First-principles data

Task: estimate the r2SCAN meta-GGA result for Au2RhFe (space group P4mm, tetragonal).
Answer: mean Bader basin volume (Fe) 10.2 Å³, mean Bader basin volume (Rh) 15.8 Å³ and mean Bader basin volume (Au) 18.0 Å³

Task: estimate the r2SCAN+U+rVV10 shifted to the HSE06 gap result for TiIn2RbBr6 (space group P-1, triclinic).
Answer: calculated onset above band gap 0.29 eV, onset of direct absorption at 10 per μm 3.86 eV, direct absorption at 589 nm 0.00 per μm and efficiency of an ideal solar cell 0.5 μm thick by direct absorption 7.9 %